[PBE] Ge1 Si1 (P3m1): unit-cell edge length a = 3.962 Å, cell length c = 13.00 Å, crystallographic density Dx = 3.787 g/cc, mean nearest-neighbour (NN) spacing = 2.407 Å, minimum first-shell distance around Ge = 2.427 Å, longest Ge bond length in the first coordination shell = 2.502 Å
[r2SCAN] S8 Sn3 Ti1 (R-3m), ε_[1-100] = -1%, uniaxial: unit-cell edge length a = 7.322 Å, cell length c = 17.52 Å, crystallographic density Dx = 4.019 g/cc, mean nearest-neighbour (NN) spacing = 2.507 Å, minimum first-shell distance around Sn = 2.558 Å, longest Sn bond length in the first coordination shell = 2.576 Å
[PBE] B4 N1 P3 (P-43m): unit-cell edge length a = 4.339 Å, crystallographic density Dx = 3.053 g/cc, mean nearest-neighbour (NN) spacing = 1.796 Å
[PBEsol] rock-salt lanthanum monosulfide (Fm-3m): unit-cell edge length a = 5.803 Å, crystallographic density Dx = 5.811 g/cc, mean nearest-neighbour (NN) spacing = 2.901 Å; vs experimental value: a = 5.855 Å, density = 5.75 g/cm³ (293 K)